{"formula": "LiSc2VN4", "sg": "C2/m", "case": "no spin", "xc": "r2SCAN meta-GGA", "density ρ [g cm⁻³]": 3.66, "E_coh per atom [eV atom⁻¹]": 5.60}
{"formula": "trigonal Mg8VO9", "sg": "P-3m1, trigonal", "xc": "r2SCAN meta-GGA", "density ρ [g cm⁻³]": 3.84, "formation energy ΔE_cp relative to the most competing phases [meV atom⁻¹]": 4, "E_coh per atom [eV atom⁻¹]": 5.33}
{"formula": "Mn2Co3Si", "sg": "Cmmm", "xc": "r2SCAN meta-GGA", "density ρ [g cm⁻³]": 7.81, "formation energy ΔE_cp relative to the most competing phases [meV atom⁻¹]": 58, "E_coh per atom [eV atom⁻¹]": 4.55, "N(E_F) [per eV per atom]": 0.41}
{"formula": "InGaO2", "sg": "Amm2", "xc": "r2SCAN meta-GGA", "density ρ [g cm⁻³]": 6.09, "formation energy ΔE_cp relative to the most competing phases [meV atom⁻¹]": 43, "E_coh per atom [eV atom⁻¹]": 4.38, "N(E_F) [per eV per atom]": 0.06}
{"formula": "monoclinic CoGa2VTe6", "sg": "P2_1/m, monoclinic", "xc": "r²SCAN+rVV10", "density ρ [g cm⁻³]": 6.01, "formation energy ΔE_cp relative to the most competing phases [meV atom⁻¹]": 76, "E_coh per atom [eV atom⁻¹]": 3.41, "N(E_F) [per eV per atom]": 0.21}
{"formula": "monoclinic InTa3N6", "sg": "P2_1/m, monoclinic", "xc": "r2SCAN meta-GGA", "density ρ [g cm⁻³]": 11.58, "formation energy ΔE_cp relative to the most competing phases [meV atom⁻¹]": 229, "E_coh per atom [eV atom⁻¹]": 6.31, "N(E_F) [per eV per atom]": 0.06}
{"formula": "monoclinic Ti2SnO5", "sg": "P2_1/c, monoclinic", "xc": "r²SCAN+rVV10", "density ρ [g cm⁻³]": 5.01, "formation energy ΔE_cp relative to the most competing phases [meV atom⁻¹]": 23, "E_coh per atom [eV atom⁻¹]": 6.32}
{"formula": "monoclinic ordered CuMg1.5Zn0.5O3", "sg": "C2/m, monoclinic", "xc": "r2SCAN meta-GGA", "density ρ [g cm⁻³]": 5.20, "formation energy ΔE_cp relative to the most competing phases [meV atom⁻¹]": 60, "E_coh per atom [eV atom⁻¹]": 4.58}
{"formula": "BaZnO", "sg": "P4/nmm", "case": "no spin", "xc": "r2SCAN meta-GGA", "density ρ [g cm⁻³]": 6.27, "E_coh per atom [eV atom⁻¹]": 3.94, "N(E_F) [per eV per atom]": 0.091}
{"formula": "orthorhombic Ta8Mn7In5", "sg": "Pmmm, orthorhombic", "xc": "r2SCAN meta-GGA", "density ρ [g cm⁻³]": 11.66, "formation energy ΔE_cp relative to the most competing phases [meV atom⁻¹]": 35, "E_coh per atom [eV atom⁻¹]": 4.97, "N(E_F) [per eV per atom]": 0.34}
{"formula": "GaSi3", "sg": "P-3m1", "xc": "r2SCAN meta-GGA", "density ρ [g cm⁻³]": 3.11, "formation energy ΔE_cp relative to the most competing phases [meV atom⁻¹]": 142, "E_coh per atom [eV atom⁻¹]": 4.07, "N(E_F) [per eV per atom]": 0.15}
{"formula": "Ga3N2", "sg": "P3m1", "xc": "r2SCAN meta-GGA", "density ρ [g cm⁻³]": 6.10, "formation energy ΔE_cp relative to the most competing phases [meV atom⁻¹]": 86, "E_coh per atom [eV atom⁻¹]": 4.06, "N(E_F) [per eV per atom]": 0.05}
{"formula": "cotunnite-type ZrO2", "sg": "Pnma, orthorhombic", "xc": "r2SCAN meta-GGA", "density ρ [g cm⁻³]": 6.74, "formation energy ΔE_cp relative to the most competing phases [meV atom⁻¹]": 89, "E_coh per atom [eV atom⁻¹]": 7.44, "measured": "ZrO2 (phase not stated): density = 5.73 g/cm³ (298 K), cohesive energy = 7.573 eV per atom (heats of formation)"}
{"formula": "Ni3Si", "sg": "Pm-3m", "xc": "r2SCAN meta-GGA", "density ρ [g cm⁻³]": 8.15, "formation energy ΔE_cp relative to the most competing phases [meV atom⁻¹]": -19, "E_coh per atom [eV atom⁻¹]": 5.09, "N(E_F) [per eV per atom]": 0.51, "measured": "density = 7.91 g/cm³ (X-ray)"}
{"formula": "Mn3Al2Si3O12", "sg": "Ia-3d", "xc": "r²SCAN+U", "density ρ [g cm⁻³]": 4.19, "formation energy ΔE_cp relative to the most competing phases [meV atom⁻¹]": -19, "measured": "density = 4.19 g/cm³ (spessartite, 298 K)"}
{"formula": "monoclinic Mg3BiAs2P", "sg": "C2/m, monoclinic", "xc": "r²SCAN+rVV10", "density ρ [g cm⁻³]": 4.57, "formation energy ΔE_cp relative to the most competing phases [meV atom⁻¹]": 158, "E_coh per atom [eV atom⁻¹]": 2.95}
{"formula": "orthorhombic SrYPd2Bi3", "sg": "Cmcm, orthorhombic", "xc": "r2SCAN meta-GGA", "density ρ [g cm⁻³]": 8.58, "formation energy ΔE_cp relative to the most competing phases [meV atom⁻¹]": 176, "E_coh per atom [eV atom⁻¹]": 3.65, "N(E_F) [per eV per atom]": 0.60}
{"formula": "monoclinic Mn4N3", "sg": "C2/m, monoclinic", "xc": "r2SCAN meta-GGA", "density ρ [g cm⁻³]": 6.06, "formation energy ΔE_cp relative to the most competing phases [meV atom⁻¹]": 5, "E_coh per atom [eV atom⁻¹]": 4.48, "N(E_F) [per eV per atom]": 0.30}
{"formula": "triclinic Zr2CO6", "sg": "P-1, triclinic", "xc": "r²SCAN+rVV10", "density ρ [g cm⁻³]": 4.33, "formation energy ΔE_cp relative to the most competing phases [meV atom⁻¹]": 45, "E_coh per atom [eV atom⁻¹]": 7.04}
{"formula": "MgCoCu", "sg": "P-4m2", "xc": "r2SCAN meta-GGA", "density ρ [g cm⁻³]": 5.93, "formation energy ΔE_cp relative to the most competing phases [meV atom⁻¹]": 60, "E_coh per atom [eV atom⁻¹]": 3.46, "N(E_F) [per eV per atom]": 0.57}
{"formula": "monoclinic Pt3P2", "sg": "Cm, monoclinic", "case": "no spin", "xc": "r2SCAN meta-GGA", "density ρ [g cm⁻³]": 12.88, "E_coh per atom [eV atom⁻¹]": 5.22, "N(E_F) [per eV per atom]": 0.357}
{"formula": "orthorhombic CaMgO2", "sg": "Pmmn, orthorhombic", "xc": "r2SCAN meta-GGA", "density ρ [g cm⁻³]": 3.46, "formation energy ΔE_cp relative to the most competing phases [meV atom⁻¹]": 95, "E_coh per atom [eV atom⁻¹]": 5.37}
{"formula": "monoclinic Y7B", "sg": "P2_1, monoclinic", "xc": "r2SCAN meta-GGA", "density ρ [g cm⁻³]": 4.25, "formation energy ΔE_cp relative to the most competing phases [meV atom⁻¹]": 109, "E_coh per atom [eV atom⁻¹]": 4.39, "N(E_F) [per eV per atom]": 0.65}
{"formula": "orthorhombic ZrGe3", "sg": "Pmma, orthorhombic", "xc": "r2SCAN meta-GGA", "density ρ [g cm⁻³]": 5.99, "formation energy ΔE_cp relative to the most competing phases [meV atom⁻¹]": 243, "E_coh per atom [eV atom⁻¹]": 4.56, "N(E_F) [per eV per atom]": 0.44}
{"formula": "orthorhombic LaCuSiTe4", "sg": "Pnn2, orthorhombic", "xc": "r²SCAN+rVV10", "density ρ [g cm⁻³]": 5.78, "formation energy ΔE_cp relative to the most competing phases [meV atom⁻¹]": 51, "E_coh per atom [eV atom⁻¹]": 4.03}
{"formula": "trigonal ScAg3GaBi3", "sg": "P3m1, trigonal", "xc": "r²SCAN+rVV10", "density ρ [g cm⁻³]": 9.20, "formation energy ΔE_cp relative to the most competing phases [meV atom⁻¹]": 71, "E_coh per atom [eV atom⁻¹]": 3.21, "N(E_F) [per eV per atom]": 0.28}
{"formula": "tetragonal CsMn2SbBr2", "sg": "P-42m, tetragonal", "xc": "r2SCAN meta-GGA", "density ρ [g cm⁻³]": 4.30, "formation energy ΔE_cp relative to the most competing phases [meV atom⁻¹]": 69, "E_coh per atom [eV atom⁻¹]": 3.09}
{"formula": "full-Heusler MnCo2As", "xc": "r2SCAN meta-GGA", "density ρ [g cm⁻³]": 8.73, "formation energy ΔE_cp relative to the most competing phases [meV atom⁻¹]": 60, "E_coh per atom [eV atom⁻¹]": 4.06, "N(E_F) [per eV per atom]": 0.28}
{"formula": "triclinic Co3O2(TeO3)", "sg": "P-1, triclinic", "xc": "r²SCAN+U+rVV10", "density ρ [g cm⁻³]": 6.14, "formation energy ΔE_cp relative to the most competing phases [meV atom⁻¹]": 92}
{"formula": "tetragonal CrRuO5", "sg": "P-42_1m, tetragonal", "xc": "r²SCAN+rVV10", "density ρ [g cm⁻³]": 5.04, "formation energy ΔE_cp relative to the most competing phases [meV atom⁻¹]": 51, "E_coh per atom [eV atom⁻¹]": 4.98, "N(E_F) [per eV per atom]": 0.16}
{"formula": "orthorhombic Mo2S5", "sg": "Cmcm, orthorhombic", "xc": "r²SCAN+rVV10", "density ρ [g cm⁻³]": 4.01, "formation energy ΔE_cp relative to the most competing phases [meV atom⁻¹]": 158, "E_coh per atom [eV atom⁻¹]": 4.60, "N(E_F) [per eV per atom]": 0.16}
{"formula": "triclinic SrW2O7", "sg": "P-1, triclinic", "case": "no spin", "xc": "r2SCAN meta-GGA", "density ρ [g cm⁻³]": 6.74, "E_coh per atom [eV atom⁻¹]": 6.38}